{"compound": "interstitial O near the a-HfO2/a-In2O3 interface", "system": "1.1 Å into the amorphous In2O3 from interface 2, bonded to 2 In + 1 O at charge +2, bonded to 1 Hf + 3 In at charge -2", "method": "HISS", "remark": "one site in one model; the glass itself may hold the carrier; includes a wider rearrangement of the stack; the defect moves or rebonds away from this site; not converged with the cell's size; the same calculation in HSE06 missed its lab check", "(0/-2) charge transition level above the VBM of amorphous In2O3 [eV]": 2.43}